Calculated properties

- La2Lu2N3F3 in Pm: r²SCAN average volume per atom 15.8 Å³/atom
- InAlO3 in P63/mmc, +2% biaxial strain in the (10-10) plane, other dimensions held: PET-OMAD-S (machine-learned potential) (remark: without LO-TO splitting) maximum zone-center phonon frequency (no LO-TO splitting) 694 cm^-1
- rock-salt indium nitride: SevenNet-l3i5 (machine-learned potential) GH 84.75 GPa, E_Hill 214.9 GPa, total energy per atom referenced to the wurtzite (B4) structure 220.8 meV per atom, VRH Poisson's ratio 0.268, longitudinal sound speed in the polycrystalline material 5.716 km s⁻¹, aggregate shear-wave velocity VS 3.218 km s⁻¹
- perovskite KZnF3 in Pm-3m, +2% uniaxial strain along [001], other dimensions held: PBEsol energy relative to the unstrained structure 1.598 meV per atom, axial stress under uniaxial loading (tensile positive) 2.485 GPa